PBEsol on HSE06 geometries gives a Hf_Ge center in α-quartz germanium dioxide (charge +1, spin 1/2, about C1 symmetry, nucleus: Ge with 4 O at 1.71 to 1.85 Å, 1.85 Å from the atom with the most spin) (remark: the isotropic part lacks core polarization) a ⁷³Ge Fermi contact hyperfine interaction of 8.60 MHz and an anisotropic ⁷³Ge hyperfine coupling constant b (A∥ = a + 2b) of 0.24 MHz. DD-PBE0 on HSE06 geometries predicts that the B_Ge–S_Ge complex in germanium-I (at the measured lattice, charge 0, spin 1/2, about Cs symmetry, nucleus: Ge with 4 Ge at 2.44 to 2.45 Å, 3.95 Å from the atom with the most spin) (remark: the isotropic part lacks core polarization) has a ⁷³Ge Fermi contact hyperfine interaction of -19.7 MHz and an anisotropic ⁷³Ge hyperfine coupling constant b (A∥ = a + 2b) of -1.70 MHz. r2SCAN on HSE06 geometries predicts that a Pd_Si center in zincblende Si0.5Ge0.5 (an ordered alloy, charge +1, spin 1/2, about C3v symmetry, nucleus: Ge with 4 Si at 2.40 to 2.41 Å, 7.96 Å from the atom with the most spin, mean of 3 alike) (remark: sensitive to the k-mesh; the isotropic part lacks core polarization) has a ⁷³Ge Fermi contact hyperfine interaction of -3.73 MHz and an anisotropic ⁷³Ge hyperfine coupling constant b (A∥ = a + 2b) of -0.77 MHz. r2SCAN on HSE06 geometries gives the Ca_Al–Ge_Al complex in corundum (alumina) (charge +1, spin 1/2, about C1 symmetry, nucleus: Ge with 6 O at 1.88 to 1.92 Å, part of the defect, 5.3 Å from the atom with the most spin) (remark: the isotropic part lacks core polarization) a ⁷³Ge Fermi contact hyperfine interaction of 0.24 MHz and an anisotropic ⁷³Ge hyperfine coupling constant b (A∥ = a + 2b) of -0.03 MHz.